Calculated properties

## reaction NbH2Cp2* → NbHCp2* + H* on Si-terminated NbSi2(10-12)
RPBE//rev-vdW-DF2 results
transition-state energy relative to the adsorbed reactant: 0.46 eV

## the reaction Ru(acac)2(CO)* → Ru(acac)2* + CO* on Al-terminated RuAl(100), acac: acetylacetonate
RPBE//rev-vdW-DF2 results
remark: the saddle has no imaginary mode on a rigid slab
transition-state energy relative to the adsorbed reactant: 1.86 eV

## surface reaction Zn(C₂H₅)_ad → Zn_ad + C₂H₅_ad on Ru(0001)
optB88-vdW//rev-vdW-DF2 results
remark: the same calculation in rev-vdW-DF2 missed its lab check
transition-state energy relative to the adsorbed reactant: 0.39 eV

## elementary step CH₂NH* + * → CHNH* + H* on W(110)
optB88-vdW//rev-vdW-DF2 results
remark: the same calculation in rev-vdW-DF2 missed its lab check
transition-state energy relative to the adsorbed reactant: 0.33 eV
energy of the activated complex relative to the reactant in the gas phase: -2.35 eV

## elementary step CNH₂* → NH₂* + C* on CoSi₂(111) with Si termination
RPBE//rev-vdW-DF2 results
transition-state energy relative to the adsorbed reactant: 1.69 eV

## surface reaction CH₃CH₂CH₂C_ads → CH₃CH₂CHC_ads + H_ads on Al₃Sc(111), Al/Sc termination
rev-vdW-DF2 results
remark: this method missed its lab check
transition-state energy relative to the adsorbed reactant: 0.54 eV

## CH₃CHCH₃* → CH₃CCH₃* + H* step on the Al-terminated γ-TiAl(110) slab
rev-vdW-DF2 results
remark: this method missed its lab check
transition-state energy relative to the adsorbed reactant: 1.13 eV

## the reaction PF* → F* + P* on Si-terminated hexagonal MoSi2(10-11)
rev-vdW-DF2 results
remark: this method missed its lab check
transition-state energy relative to the adsorbed reactant: 0.43 eV

## decomposition of adsorbed Al(CH₂CHCH₂)(CH₃) to adsorbed Al(CH₂CHCH₂) and adsorbed CH₃ on Al/Co-terminated CoAl(110)
optB88-vdW//rev-vdW-DF2 results
remark: the same calculation in rev-vdW-DF2 missed its lab check
transition-state energy relative to the adsorbed reactant: 0.91 eV

## CHCHCHCHC* → CCHCHCHC* + H* on the Al-terminated θ-CuAl₂(001) surface
r2SCAN+rVV10//rev-vdW-DF2 results
remark: the same calculation in rev-vdW-DF2 missed its lab check
transition-state energy relative to the adsorbed reactant: 0.98 eV

## CH₃OH(ads) → CH₂OH(ads) + H(ads) on Si-terminated C54-phase TiSi₂(111)
optB88-vdW//rev-vdW-DF2 results
remark: the same calculation in rev-vdW-DF2 missed its lab check
transition-state energy relative to the adsorbed reactant: 1.47 eV
energy of the activated complex relative to the reactant in the gas phase: 0.97 eV

## surface reaction Ti(NH₃)Cl₂_ads → Ti(NH₃)Cl_ads + Cl_ads on TiN(100), N/Ti termination
rev-vdW-DF2 results
remark: this method missed its lab check; the top lies below the separated reactants or products
transition-state energy relative to the adsorbed reactant: 1.11 eV

## the reaction CH3C(N)NC(CH2)CH2* → CH2C(CH2)N* + CH3CN* on Cu(111)
RPBE//rev-vdW-DF2 results
transition-state energy relative to the adsorbed reactant: 1.32 eV

## reaction NiCl* → Ni* + Cl* on Ni-terminated δ-Ni2Si(100) (axes b < a < c)
optB88-vdW//rev-vdW-DF2 results
remark: the same calculation in rev-vdW-DF2 missed its lab check
transition-state energy relative to the adsorbed reactant: 0.20 eV

## O₂(ads) → 2 O(ads) on Ni(111)
RPBE//rev-vdW-DF2 results
remark: it probably has a faster way to split
transition-state energy relative to the adsorbed reactant: 0.07 eV
energy of the activated complex relative to the reactant in the gas phase: -0.84 eV

## dissociation of adsorbed SiHOC(CH₃)(CHC(CH₃)(O)) into adsorbed SiOC(CH₃)(CHC(CH₃)(O)) and an adsorbed H atom on the (111) surface of Rh
r2SCAN+rVV10//rev-vdW-DF2 results
remark: the same calculation in rev-vdW-DF2 missed its lab check; the slab's lower magnetic state isn't used
transition-state energy relative to the adsorbed reactant: 0.17 eV